[HSEsol] ordered Mg₀.₅Cd₀.₅O (010) (Pmmn), 4.5 Å thick: computed E_g = 2.7 eV
[HISS] MnAgZn (P4/nmm), Mn_Zn×, periodic cell with 24 atoms: DOS near E_F (about ±0.4 eV) = 0.272 states/eV per atom, spin polarisation in the vicinity of the Fermi level = -19.54 %, largest local magnetic moment (spin contribution) = 4.284 Bohr magnetons
[r²SCAN] Ba₂YTaO₆ (barium yttrium tantalate) (I4/m), (100)-oriented surface, 5.9 Å thick: EA = 1.1 eV
[GGA-PBEsol] LaRhPdSi₂ (I4̄m2): DOS near E_F (about ±0.4 eV) = 0.701 states/eV per atom
[GGA-PBEsol] γ-lithium iron(III) oxide (001) (I4₁/amd), 8.1 Å thick: magnetic moment per atom = 0.9 μB/atom
[OFR2] Cu₆Ru₆Nb₃Ir (P3m1) (remark: doubtful: it includes the strain energy of another functional's geometry): energy relative to the composition-weighted average of Cu₃Ru₃Ir₂ and Cu₃Ru₃Nb₂ in their P3̄m1 forms = 21.73 meV per atom
[optB88-vdW] PdAu₂Cu₂Zn₂ (001) (C2/m), 6.3 Å thick (remark: doubtful: it includes the strain energy of another functional's geometry): E_surf = 1.6 J/m2
[r2SCAN0] Rb₅Co₂O₄ (P1̄): computed energy of the lowest unoccupied state relative to the highest occupied state = 3.330 eV, largest local magnetic moment (spin contribution) = 2.526 Bohr magnetons
[MS-PBEl] RuFeP2 (Pmc21), Co substituting for Fe, 1 in 8: DOS near E_F (about ±0.4 eV) = 0.352 states/eV per atom, net magnetic moment of the simulation cell (spin only) = 0.009 Bohr magnetons, largest local magnetic moment (spin contribution) = 0.432 Bohr magnetons
[PET-OMAD-S (machine-learned potential)] NbPt12Al3 (P4/mmm), Cd substituting for Al (site 2 of 2), 1 in 6: substitution energy = 1.9 eV
[GGA-PBEsol] CsRb₂TaS₂Se₂ (Fmm2): hole effective mass (harmonic mean over directions) = 1.421 m0, Hill-averaged shear modulus G_H = 6.92 GPa, E_Hill = 18.19 GPa, highest Γ-point phonon frequency of the simulation cell = 427.6 cm^-1, energy relative to the composition-weighted average of Rb₃TaS₂Se₂ and Cs₃TaS₂Se₂ in their Fmm2 forms = -5.512 meV per atom, Hill-averaged Poisson ratio = 0.314
[GGA-PBEsol] CdGaAsS (R3m): single-crystal elastic constant C13 = 38.89 GPa, single-crystal elastic constant C33 = 126.7 GPa, single-crystal elastic constant C44 = 24.79 GPa, Hill-averaged Poisson ratio = 0.302, speed of sound (longitudinal, polycrystalline) = 4.522 km/s, isotropic aggregate V_S = 2.406 km/s
[r²SCAN] NiAgCu₂In₈ (C222), Co_Cu (next to 8 In and 2 Ni), 1 of 6 replaced: substitution energy = 0.4 eV
[r²SCAN] LuAu₃ (Pmmn): volume per atom = 19 Å^3/atom
[HISS] Ni₂GaS₃ (010) (Cc), 16.2 Å thick (remark: doubtful: it includes the strain energy of another functional's geometry): E_surf = 0.4 J/m2
[r²SCAN] SrAgZn2In (Imm2), (100) surface, 8.6 Å film: E_surf = 0.8 J/m2
[BEEF-vdW] Sc4GaGeC2 (P-6m2): DOS near E_F (about ±0.2 eV) = 0.400 states/eV per atom
[GGA-PBEsol] LaCo₂SiP (I4mm), B_P, 1 of 5 replaced: substitution energy = 2.0 eV
[PET-OMAD-S (machine-learned potential)] NbP2 (C2/m): heat of formation = -0.8 eV atom⁻¹
[HISS] L12 VRh₃, Sn_Rh, 1 of 24 replaced (remark: doubtful: the average over energy may be far from the value at the Fermi level itself, and can even change the other way): DOS near E_F (about ±0.4 eV) = 0.388 states/eV per atom
[GGA-PBEsol] lacunar spinel V4GaSe8 (F-43m), (001) surface, 5.0 Å film (remark: doubtful): largest local magnetic moment (spin contribution) = 0.709 Bohr magnetons
[DFT-LDA] Rb₃RhCl₂F₄ (C2/m) (remark: doubtful: it includes the strain energy of another functional's geometry): energy relative to the composition-weighted average of Rb₃RhCl₆ and Rb₃RhF₆ in their P3̄m1 forms = 5.702 meV per atom
[optB88-vdW] Si₈C₂Sn₅Ge (Amm2) (remark: doubtful: it includes the strain energy of another functional's geometry): heat of formation = 0.4 eV atom⁻¹
[AM05] Cr₂TaNbC₄ (R3̄m): DOS near E_F (about ±0.4 eV) = 0.611 states/eV per atom, spin polarisation in the vicinity of the Fermi level = 35.55 %, largest local magnetic moment (spin contribution) = 1.600 Bohr magnetons
[r2SCAN-L] Ba2Ir2BGe2 (C2/m), neutral B-on-Ir antisite, 28-atom cell, from the pure elements (remark: doubtful: it includes the strain energy of another functional's geometry): E_form = 2.3 eV
[GGA-PBEsol] VRuRhZn (110) (F4̄3m), 4.2 Å thick: E_surf = 2.3 J/m2
[GGA-PBEsol] PtAg, (110)-cut slab, parent-cubic {100} orientation, with a thickness of about 8 Å: a-axis lattice constant = 3.923 Å, b-axis length = 8.175 Å, mean NN distance = 2.744 Å, thickness between the outermost atoms = 6.098 Å
[optB88-vdW] Co₂HfGe₂ (Fmmm): DOS near E_F (about ±0.4 eV) = 0.682 states/eV per atom
[N12-SX] Rb₂HfCl₆ (rubidium hafnium chloride) (R3̄), (0001)-oriented surface, 11.6 Å thick: EA = 2.1 eV
[DFT-LDA] Cd4HgSTe4 (R3m), (11-20) surface, 4.5 Å film: EA = 3.7 eV
[r²SCAN] Co₄NiAl₃ (112̄0) (R3m), 6.5 Å thick: DOS near E_F (about ±0.2 eV) = 0.675 states/eV per atom, spin polarisation in the vicinity of the Fermi level = -40.34 %, largest local magnetic moment (spin contribution) = 2.098 Bohr magnetons
[PET-MAD-S 1.6 (machine-learned potential)] Pd2AuAgSn4 (P2/m), neutral Au-on-Pd antisite (next to 2 Au and 6 Sn), 32-atom cell, from the pure elements: E_form = 0.8 eV